First-principles data

In2GaP3 in Cmc21 / GFN1-xTB (tight binding) / shear modulus (Hill average) 30.49 GPa / Young's modulus (Hill average) 80.06 GPa / Poisson's ratio (Hill average) 0.313 / Vickers hardness (empirical estimate) 4.604 GPa / longitudinal speed of sound in a polycrystal 5.059 km/s / transverse speed of sound in a polycrystal 2.641 km/s
intermetallic AuPdIn<sub>2</sub> in #6 / SevenNet-0 (machine-learned potential) (remark: doubtful) / shear modulus (Hill average) 10.56 GPa / Young's modulus (Hill average) 30.22 GPa / Poisson's ratio (Hill average) 0.430 / longitudinal speed of sound in a polycrystal 2.818 km/s / transverse speed of sound in a polycrystal 0.984 km/s / elastic Debye temperature 122.1 K
lanthanum ruthenium bismuth oxide LaRuBiO<sub>6</sub> in #149 / MACE-MPA-0 (machine-learned potential) / shear modulus (Hill average) 33.30 GPa / Young's modulus (Hill average) 90.49 GPa / elastic constant C11 170.4 GPa / elastic constant C12 108.0 GPa / elastic constant C13 78.85 GPa / elastic constant C33 119.7 GPa
MgPb2SnTe4 in C2/m / PET-OMat-S (machine-learned potential) / shear modulus (Hill average) 20.56 GPa / Young's modulus (Hill average) 52.85 GPa / Poisson's ratio (Hill average) 0.285 / longitudinal speed of sound in a polycrystal 3.171 km/s / transverse speed of sound in a polycrystal 1.738 km/s / elastic Debye temperature 180.7 K
ordered Ga<sub>0.75</sub>Al<sub>0.25</sub>Sb<sub>0.25</sub>As<sub>0.75</sub> in #38 / PBEsol / shear modulus (Hill average) 38.41 GPa / Young's modulus (Hill average) 96.15 GPa / Poisson's ratio (Hill average) 0.252 / Vickers hardness (empirical estimate) 5.800 GPa / longitudinal speed of sound in a polycrystal 4.805 km/s
cesium zinc chloride Cs<sub>2</sub>ZnCl<sub>4</sub> in #139 / PBEsol+D3 / shear modulus (Hill average) 8.71 GPa / Young's modulus (Hill average) 23.23 GPa / elastic constant C11 43.87 GPa / elastic constant C12 12.00 GPa / elastic constant C13 13.94 GPa
YTiS in P4/nmm / MACE-MPA-0 (machine-learned potential) / shear modulus (Hill average) 48.13 GPa / Young's modulus (Hill average) 120.7 GPa / elastic constant C11 139.9 GPa / elastic constant C12 93.19 GPa / elastic constant C13 38.18 GPa / elastic constant C33 127.9 GPa
intermetallic NbTiMo<sub>4</sub> in #156 / PET-MAD-S 1.6 (machine-learned potential) / shear modulus (Hill average) 67.20 GPa / Young's modulus (Hill average) 177.2 GPa / elastic constant C11 249.9 GPa / elastic constant C12 120.9 GPa / elastic constant C13 119.3 GPa / elastic constant C33 247.6 GPa
Mo<sub>2</sub>Ta<sub>2</sub>CN<sub>3</sub> in #25 / MACE-MPA-0 (machine-learned potential) / shear modulus (Hill average) 151.3 GPa / Young's modulus (Hill average) 401.2 GPa / Poisson's ratio (Hill average) 0.326 / longitudinal speed of sound in a polycrystal 7.016 km/s / transverse speed of sound in a polycrystal 3.567 km/s / elastic Debye temperature 541.6 K
intermetallic Hf<sub>2</sub>Al in #194 / PET-MAD-S 1.6 (machine-learned potential) / shear modulus (Hill average) 61.45 GPa / Young's modulus (Hill average) 155.4 GPa / elastic constant C11 195.7 GPa / elastic constant C12 88.03 GPa / elastic constant C13 51.07 GPa / elastic constant C33 217.8 GPa
Cu<sub>3</sub>Ti<sub>3</sub>SiGe<sub>2</sub> in #189 / PET-OMat-S (machine-learned potential) / shear modulus (Hill average) 67.24 GPa / Young's modulus (Hill average) 172.4 GPa / elastic constant C11 205.0 GPa / elastic constant C12 80.43 GPa / elastic constant C13 108.5 GPa / elastic constant C33 179.4 GPa
In<sub>2</sub>YKI<sub>2</sub>Cl<sub>4</sub> in #1 / PET-OMAD-S (machine-learned potential) / shear modulus (Hill average) 3.65 GPa / Young's modulus (Hill average) 9.58 GPa / highest zone-centre vibration of the computed cell 248.1 cm⁻¹ / Poisson's ratio (Hill average) 0.313 / longitudinal speed of sound in a polycrystal 1.949 km/s / transverse speed of sound in a polycrystal 1.017 km/s